DFT results

Crystal	Space group	Theory	Remark	Excess enthalpy over a mechanical mixture of Cmcm Sr₂Si₃ and Cmcm Ba₂Si₃ [meV atom⁻¹]
SrBa₃Si₆	Amm2, No. 38	GAM	doubtful: it includes the strain energy of another functional's geometry	2.274
Sr₃BaSi₆	Amm2, No. 38	GGA-PBEsol	doubtful: the cell and its end members may not have kept one structure	-0.399